First-principles data

When Al_{i} in antimonselite (Sb2Se3) is calculated with r²SCAN+rVV10, the Al–Se nearest-neighbour bond length for charge +3 is 2.36 Å and the Al–Se nearest-neighbour bond length for charge +1 is 2.37 Å.